Q: What does PET-MAD-S 1.6 (machine-learned potential) give for MgHfZr2 [Pmm2]?
A: The formation enthalpy is 0.09 eV atom⁻¹.

Q: What does PBE+U give for KErMnO4 [P4/nmm]?
A: The formation enthalpy is -2.61 eV atom⁻¹.